DFT results

Compound & Symmetry & Theory & Remark & Result \\
\hline
HfNi2N (hafnium nickel nitride) & P2_1/c & r²SCAN & - & density 11.37 g/cm³; energy above competing phases 54 meV/atom; cohesive energy 6.03 eV/atom; states at Fermi level 0.69 per eV per atom \\
TaCoNiAl intermetallic & F-43m & r²SCAN & - & magnetic moment 0.00 μB per atom \\
AsTeCl & F-43m & r2SCAN+rVV10 & - & formation energy -0.34 eV per atom \\
Ag3SbO3 & R-3 & r2SCAN+rVV10 & - & density 7.79 g/cm³; energy above competing phases 19 meV/atom; cohesive energy 3.81 eV/atom; states at Fermi level 0.08 per eV per atom \\
FeTe4 (iron telluride) & Cmcm & r2SCAN+rVV10 & - & magnetic moment 0.47 μB per atom \\
YMnInO5 (yttrium manganese indium oxide) & C2/m & r2SCAN+U & the magnetic order is undecided & magnetic moment 0.38 μB per atom \\
AuGeSe3 & P-1 & r2SCAN+rVV10 & - & formation energy -0.11 eV per atom \\
CuTi2SbO6 & Amm2 & r2SCAN+rVV10 & - & formation energy -2.34 eV per atom \\